First-principles data

HSE06 hybrid DFT predicts that Zn<sub>2</sub>Au<sub>2</sub>Ba<sub>3</sub>P<sub>4</sub> [P-3m1, trigonal] (remark: doubtful: it includes the strain energy of another functional's geometry) has a ΔE<sub>f</sub> of -0.9 eV atom⁻¹.
GFN1-xTB (tight binding) gives Pd<sub>8</sub>W [I4/mmm, tetragonal] ([100], [001] shear strain component = +3.6%) an elastic strain energy of 3.671 meV per atom and a σ<sub>shear</sub> of 2.075 GPa.
mTASK gives AgCsBr<sub>2</sub> [P4/nmm, tetragonal] a hole effective mass (harmonic mean over directions) of 1.143 m_0.
GGA-PBEsol gives AuScCaSe<sub>3</sub> [P2<sub>1</sub>/m, monoclinic] an atomic volume of 22 A^3/atom.
GGA-PBEsol predicts that Ba3Mg4Zn2Sb6 [P31m] (-1.6% uniaxial strain along [11-20]) has an electron effective mass m* of 0.30 m_0.
GGA-PBEsol predicts that Cu<sub>2</sub>KRbC<sub>4</sub> [P-4m2, tetragonal] (under 6 GPa) has an atomic volume of 18 A^3/atom.
SevenNet-0 (machine-learned potential) predicts that Ru5Ni3 [Cmmm] has an isotropic shear modulus μ (Hill approximation) of 35.06 GPa, a Young's modulus (Voigt–Reuss–Hill average) of 100.5 GPa, a Poisson's ratio from the Hill-averaged bulk and shear moduli of 0.433, a longitudinal wave velocity of the polycrystalline aggregate of 5.204 km/s, a polycrystalline transverse sound velocity of 1.784 km/s and an elastic Debye temperature θ<sub>D</sub> of 257.9 K.
r2SCAN meta-GGA gives ordered Si<sub>0.125</sub>Ge<sub>0.875</sub> [P-4m2, tetragonal] (+3% axial strain along [001] at fixed cross-section) a mean nearest-neighbour distance of 2.461 angstrom, a d<sub>min</sub>(Ge–first shell) of 2.439 angstrom and a d<sub>max</sub> from Ge to its first coordination shell of 2.479 angstrom.
WC predicts that InCu<sub>6</sub>O<sub>8</sub> [Fm-3m, cubic] has a theoretical band gap E<sub>g</sub> of 0.0 eV.
GFN1-xTB (tight binding) gives ordered In<sub>0.4</sub>Al<sub>0.6</sub>P [R3m, rhombohedral] (biaxial ε<sub>∥</sub> = -2%, (0001) plane) an elastic strain energy of 7.894 meV per atom and a mean biaxial stress (tension positive) of -2.773 GPa.
HSE06+D3(BJ) gives Sn<sub>4</sub>S<sub>5</sub>Se<sub>2</sub>Te [P3m1, trigonal] (uniaxial strain ε = -1.5% along [11-20]) a DOS within ~0.4 eV of E<sub>F</sub> of 0.098 states/eV per atom.
HSE06 hybrid DFT gives Ag2O3 [Fdd2] (+2% biaxial strain in the (100) plane, other dimensions held) a theoretical band gap E<sub>g</sub> of 1.7 eV.
rev-vdW-DF2 gives SOCl<sub>2</sub> [P2<sub>1</sub>/c, monoclinic] (under 1 GPa) (remark: doubtful) a hole effective mass (harmonic mean over directions) of 4.469 m_0.
MACE-MPA-0 (machine-learned potential) predicts that In<sub>2</sub>CaGeO<sub>6</sub> [R-3, rhombohedral] (R-3-type order, 20% pairs of dissimilar atoms) has an atomic volume of 12 A^3/atom.
GGA-PBEsol gives Al<sub>5</sub>Cu<sub>4</sub>Ru [C2/m, monoclinic] an elastic Debye temperature θ<sub>D</sub> of 478.3 K.
TASK predicts that C<sub>12</sub>H<sub>12</sub>S<sub>4</sub> [P2<sub>1</sub>/c, monoclinic] (under 3 GPa) has a hole effective mass (harmonic mean over directions) of 0.673 m_0.
r2SCAN meta-GGA predicts that Al<sub>8</sub>N<sub>3</sub>As<sub>4</sub>Sb [P3m1, trigonal] has a ΔE<sub>f</sub> of -0.5 eV atom⁻¹.
GGA-PBEsol predicts that TiFeAs [P-62m, hexagonal] has a magnetic moment of 0.5 Bohr magnetons per atom.
HSE06 hybrid DFT gives Pb<sub>3</sub>MgS<sub>2</sub>SeTe [I4mm, tetragonal] an absorption edge at α = 10 μm⁻¹ of 2.045 eV, a 589 nm reflectivity of 41.22 %, a real refractive index (589 nm) of 4.499, an imaginary part of the refractive index at 589 nm of 0.612, a real refractive index (193 nm) of 1.371 and an imaginary part of the refractive index at 193 nm of 1.921.
r2SCAN meta-GGA gives Pt<sub>4</sub>Zr<sub>2</sub>HfGe<sub>4</sub> [Immm, orthorhombic] (under 6 GPa) an atomic volume of 17 A^3/atom.
DFT-LDA gives Al<sub>5</sub>Ti<sub>4</sub>Ru [P4/mmm, tetragonal] (remark: doubtful: it includes the strain energy of another functional's geometry) a ΔE<sub>f</sub> of -0.4 eV atom⁻¹.
r2SCAN meta-GGA gives CsCl-type MgO (under 4 GPa) a theoretical band gap E<sub>g</sub> of 3.7 eV. Experimentally, MgO (rock-salt, Fm-3m) at ambient pressure has a band gap of 7.8 eV (approximate).
GGA-PBEsol predicts that Ta4ZnTlC2 [P-6m2] has a DOS within ~0.2 eV of E<sub>F</sub> of 0.361 states/eV per atom.
r2SCAN meta-GGA predicts that Zr<sub>4</sub>N<sub>5</sub> [I4/m, tetragonal] (biaxial ε<sub>∥</sub> = +1.6%, (001) plane) has a strain perpendicular to the (001) plane of -1.312 %.